Calculated properties

| formula | case | theory | remark | net Rh growth per cycle (200 °C) [atoms/nm²] | net Rh growth per cycle (300 °C) [atoms/nm²] | net Rh growth per cycle (400 °C) [atoms/nm²] |
|---|---|---|---|---|---|---|
| thermal ALD of Rh on Rh(100) from Rh(hfac)(CO)2, then B2H6 | doses: 10 Pa for 2 s then 100 Pa for 10 s, with 5 s purges, hfac: hexafluoroacetylacetonate | a mean-field microkinetic model on r²SCAN+rVV10//rev-vdW-DF2 (worse than guessing on published processes) | this model missed its lab check; the model has no sink for the precursor's carbon, so any that stays limits growth; saturation is unsure, as dense layers rebuild the surface; no growth of Rh, with solid B favoured; that may be false, as this functional puts deposition too far uphill | 0.00 | 0.00 | 0.00 |